Ir6NiGa5, film, in (001) orientation,, roughly 13 Å in thickness, a {110} face of the cubic parent, outermost gallium substituted with indium / DFT-r2SCAN (remark: doubtful) / WF 4.68 eV
Ni5As(110) surface (C2/m), slab thickness = 12.2 Å / v2-sregTM / WF 5.01 eV
La3Pt3P2(001) surface (Cmcm), slab thickness = 7.7 Å / r2SCAN+SOC / WF 3.85 eV
SrIr2As2(100) surface (I4/mmm), slab thickness = 6.1 Å / DFT-PBEsol / WF 4.19 eV
WCrO4 (Cmmm), (010) surface, 10.0 Å film / DFT-HSE06 (remark: not the ground state) / WF 4.55 eV
BaPt4Si4(001) surface (I4/m), slab thickness = 9.2 Å / DFT-PBEsol / WF 4.34 eV
Mo2CSi (P-6m2), (11-20) surface, 5.9 Å film / DFT-HSE06 / WF 3.93 eV
TiVRuSn (F-43m), (110) surface, 11.1 Å film / DFT (LDA) / WF 4.55 eV
BaCaAs2 (P-6m2), (11-20) surface, 11.8 Å film / DFT-r2SCAN (remark: doubtful) / WF 2.80 eV
Au6Ag2Ge(010) surface (Cmmm), slab thickness = 14.1 Å / DFT-r2SCAN / WF 4.93 eV
Sr3Zn3Ga (P-1), (010) surface, 11.1 Å film / DFT-PBEsol / WF 2.41 eV
CaY2As2(100) surface (P4/mbm), slab thickness = 3.9 Å / r2SCAN+D3(BJ) / WF 3.19 eV
Cu2In(001) surface (Cmcm), slab thickness = 10.7 Å / DFT-r2SCAN / WF 4.54 eV
ScHfAu4(010) surface (C2/m), slab thickness = 7.0 Å / DFT-HSE06 / WF 3.96 eV
TaRu3Al2 (P4/mmm), (110) surface, 8.7 Å film / DFT-PBEsol / WF 4.79 eV
B2 ScPt(110) surface (Pm-3m), slab thickness = 11.5 Å / DFT-PBEsol / WF 3.66 eV
Zr8Sn(110) surface (I4/mmm), slab thickness = 20.4 Å / DFT-HSE06 / WF 3.89 eV
PdNi2Al3 (P4/mmm), (101) surface, 11.1 Å film / DFT-PBEsol / WF 4.48 eV
Ba2CuO4 (I4/mmm), (001) surface, 6.4 Å film / r2SCAN+D3(BJ)-ATM / WF 3.23 eV
C40 tantalum digermanide(11-20) surface, slab thickness = 4.1 Å / DFT-HSE06 / WF 4.56 eV
PtCu (I41/amd), (001) surface, 3.8 Å film / TM / WF 5.35 eV
niobium gallium carbide MAX phase(11-20) surface (P63/mmc), slab thickness = 7.8 Å / optPBE-vdW / WF 3.85 eV
Ga6Te5Se, Ge substituting for Ga (site 2 of 6) in a sheet, 1 in 18 / DFT (LDA) (remark: doubtful) / WF 4.30 eV
LuAlSi (Cmcm), (110) surface, 14.7 Å film / DFT-HSE06 / WF 4.25 eV
CuI (copper iodide), neutral v_Cu in a sheet, cell size N_atoms = 36 / DFT-PBEsol (remark: doubtful) / WF 4.82 eV
HfTi2N2 (Immm), (010) surface, 4.1 Å film / r2SCAN+SOC / WF 2.87 eV
Fe5O8, (110) film, about 10 Å thick, with S for the outermost O / DFT-PBEsol / WF 5.73 eV
AgBrCl (P21/m), free-standing 2D crystal, 1 monolayer / rVV10 / WF 6.72 eV
FeCo3Ni2 (P3m1), (11-20) surface, 6.1 Å film / DFT-PBEsol / WF 4.50 eV
CdCN2 (cadmium cyanamide) (R-3m), (10-10)-oriented surface, slab thickness = 5.1 Å / DFT-PBEsol / WF 4.71 eV
Ti4C3Bi (R-3m), (11-20) surface, 7.9 Å film / r2SCAN+SOC / WF 3.66 eV
WSnS4 (Pmmn), sheet, 2 layers / r2SCAN+rVV10 / WF 6.07 eV